First-principles data

* an O vacancy with added Se near the interface of amorphous Al2O3 on amorphous InGaZnO4, 0.2 Å into the amorphous InGaZnO4 from interface 1: HSE06 hybrid DFT (remark: one site in one model; the passivant doesn't stay bonded at the defect; its depth differs with its charge; this method missed its lab check) isotropic Se-77 hyperfine coupling of the atom with the most spin (charge state +5) -24.0 MHz